Relaxed structures from a DFT study of these cases:
- solid Pd(C8H12NO4)2 (C8H12NO4 has SMILES CCC(=N)C(C(=O)OC)=C([O-])OC); molecular crystal
- gaseous Pd(C8H12NO4)2 (C8H12NO4 has SMILES CCC(=N)C(C(=O)OC)=C([O-])OC)

They can include metastable forms, forms that only their symmetry keeps from distorting, and reference structures, such as a clean host or a free molecule. Many lattices were held, and may come from another functional.

The crystal (Pd(C8H12NO4)2), relaxed in rev-vdW-DF2 with the lattice free:
{"group": "P2_1/c", "cell": {"a": 12.032, "b": 8.09, "c": 21.958, "beta": 118.93}, "sites": [["C", "4e", 0.0247, 0.1819, 0.1317], ["C", "4e", 0.0563, 0.6065, 0.0839], ["C", "4e", 0.0633, 0.0749, 0.7382], ["C", "4e", 0.0675, 0.6483, 0.8093], ["C", "4e", 0.0879, 0.7488, 0.8678], ["C", "4e", 0.1299, 0.1104, 0.068], ["C", "4e", 0.1305, 0.1466, 0.812], ["C", "4e", 0.2123, 0.7112, 0.4219], ["C", "4e", 0.2663, 0.1394, 0.4634], ["C", "4e", 0.2803, 0.6115, 0.1338], ["C", "4e", 0.3499, 0.5861, 0.5307], ["C", "4e", 0.3846, 0.0647, 0.583], ["C", "4e", 0.3934, 0.5217, 0.1413], ["C", "4e", 0.4322, 0.0182, 0.7936], ["C", "4e", 0.4905, 0.0329, 0.2941], ["C", "4e", 0.4949, 0.097, 0.2304], ["H", "4e", 0.0191, 0.014, 0.4407], ["H", "4e", 0.0459, 0.7032, 0.0464], ["H", "4e", 0.0488, 0.5589, 0.2416], ["H", "4e", 0.0558, 0.6628, 0.1295], ["H", "4e", 0.0708, 0.1364, 0.8373], ["H", "4e", 0.103, 0.0976, 0.0129], ["H", "4e", 0.1249, 0.0881, 0.7146], ["H", "4e", 0.1287, 0.5207, 0.754], ["H", "4e", 0.1541, 0.5108, 0.5938], ["H", "4e", 0.1552, 0.2228, 0.3113], ["H", "4e", 0.1791, 0.0942, 0.4189], ["H", "4e", 0.2101, 0.1966, 0.0942], ["H", "4e", 0.2193, 0.0782, 0.844], ["H", "4e", 0.2603, 0.2265, 0.9696], ["H", "4e", 0.3058, 0.5032, 0.7356], ["H", "4e", 0.3365, 0.0467, 0.7509], ["H", "4e", 0.3376, 0.519, 0.5702], ["H", "4e", 0.3487, 0.111, 0.4563], ["H", "4e", 0.3967, 0.114, 0.1883], ["H", "4e", 0.3998, 0.7033, 0.5522], ["H", "4e", 0.4035, 0.5113, 0.5118], ["H", "4e", 0.4209, 0.5428, 0.3352], ["H", "4e", 0.4592, 0.7189, 0.2576], ["H", "4e", 0.483, 0.1356, 0.8137], ["N", "4e", 0.1578, 0.6014, 0.7954], ["N", "4e", 0.3792, 0.5155, 0.7854], ["O", "4e", 0.0198, 0.1802, 0.069], ["O", "4e", 0.1196, 0.13, 0.1845], ["O", "4e", 0.1734, 0.5174, 0.1048], ["O", "4e", 0.2219, 0.6172, 0.4751], ["O", "4e", 0.2735, 0.0523, 0.5228], ["O", "4e", 0.279, 0.7442, 0.6515], ["O", "4e", 0.317, 0.7481, 0.9251], ["O", "4e", 0.4711, 0.1505, 0.5804], ["Pd", "4e", 0.3421, 0.6288, 0.8525]]}

A free molecule (16 C, 24 H, 2 N, 8 O and 1 Pd atoms), relaxed in rev-vdW-DF2:
51
pbc="F F F"
H -1.272 -0.151 2.296
H -2.252 1.152 0.765
H 3.437 -5.841 2.79
H 2.55 -5.327 4.277
H 4.096 -4.535 3.851
H -0.441 5.798 -4.721
H -2.151 5.779 -4.14
H -1.632 4.621 -5.4
H 5.074 -2.361 -0.182
H 4.299 -0.738 -0.335
H 3.561 -2.155 -1.145
H 1.592 0.187 -3.985
H 2.506 1.554 -3.274
H 1.97 1.634 -4.996
H -1.588 -3.371 4.782
H -0.297 -3.905 3.686
H -1.783 -3.191 3.018
H -5.481 2.216 -1.03
H -4.468 0.773 -0.772
H -4.415 1.64 -2.336
H -1.22 -0.989 4.148
H 0.29 -1.697 4.759
H -3.49 2.825 0.358
H -3.442 3.651 -1.21
O 2.277 -2.731 4.425
O -2.962 3.377 -3.505
O 2.479 -4.061 2.604
O -0.873 4.249 -3.482
O 3.412 -2.143 0.948
O 0.48 1.939 -3.665
O 1.796 -0.83 0.148
O 0.598 0.841 -1.73
C 2.116 -2.9 3.221
C -1.803 3.33 -3.101
C 2.176 -1.607 1.082
C -0.036 1.685 -2.441
C 1.487 -1.938 2.28
C -1.26 2.345 -2.135
C 0.256 -1.335 2.643
C -2.007 2.051 -0.964
N -0.396 -0.471 1.88
N -1.591 1.232 -0.01
C 3.186 -4.998 3.443
C -1.312 5.169 -4.503
C 4.125 -1.821 -0.263
C 1.72 1.279 -3.991
C -1.061 -3.131 3.847
C -4.502 1.765 -1.249
C -0.434 -1.732 3.934
C -3.374 2.667 -0.728
Pd 0.066 0.2 0.103

A free molecule (16 C, 24 H, 2 N, 8 O and 1 Pd atoms), relaxed in rev-vdW-DF2:
51
pbc="F F F"
H -1.147 -0.347 2.322
H -2.045 1.251 1.039
H 5.457 -3.498 3.559
H 4.265 -4.835 3.327
H 4.135 -3.771 4.758
H -2.317 4.283 -5.377
H -3.958 3.721 -4.944
H -2.989 2.799 -6.157
H 4.367 -3.333 -1.126
H 3.878 -1.597 -1.189
H 2.746 -2.861 -1.764
H 1.223 0.153 -4.182
H 2.201 1.461 -3.444
H 1.569 1.653 -5.124
H -1.641 -3.228 4.818
H -0.752 -3.964 3.461
H -2.054 -2.781 3.143
H -2.128 3.964 1.26
H -3.659 4.728 0.761
H -2.24 4.811 -0.312
H -0.656 -0.991 4.279
H 0.62 -2.189 4.568
H -3.882 3.112 -1.133
H -3.804 2.254 0.416
O 1.792 -3.995 3.627
O -2.61 4.227 -2.766
O 3.632 -2.877 2.927
O -2.384 2.524 -4.24
O 3.049 -2.806 0.313
O 0.162 1.897 -3.693
O 1.55 -1.24 -0.201
O 0.381 0.694 -1.831
C 2.291 -3.124 2.92
C -2.198 3.098 -3.018
C 2.02 -2.015 0.692
C -0.319 1.534 -2.483
C 1.553 -2.203 2.025
C -1.512 2.191 -2.068
C 0.37 -1.581 2.507
C -2.035 2.052 -0.754
N -0.331 -0.696 1.814
N -1.537 1.225 0.152
C 4.417 -3.811 3.696
C -2.951 3.396 -5.24
C 3.534 -2.629 -1.034
C 1.37 1.241 -4.129
C -1.224 -3.04 3.818
C -2.781 4.174 0.399
C -0.187 -1.907 3.88
C -3.223 2.873 -0.289
Pd -0.016 0.005 0.017
